DFT results

* amorphous Ga2O3, Ga atom (bonded to 5 O at 1.85 to 2.00 Å), defect-free quenched configuration #5: r²SCAN (remark: such values missed their lab check; a learned potential made the glass) C_Q (e²qQ/h) of ⁷¹Ga -26.8 MHz, ηQ 0.62
* a-InGaZnO (In:Ga:Zn = 1:4:1), Ga atom (bonded to 5 O; to 4 O without the defect; 3.46 Å from the defect) at an O vacancy holding two H (charge 0; as two H on metals; the missing O was bonded to 1 In, 1 Ga and 1 Zn; nearest metals Ga at 1.7 Å, Zn at 2.1 Å, In at 2.3 Å, Ga at 3.3 Å and Ga at 3.7 Å): LAK on r²SCAN geometries (remark: such values missed their lab check; a learned potential made the glass) C_Q (e²qQ/h) of ⁷¹Ga -22.4 MHz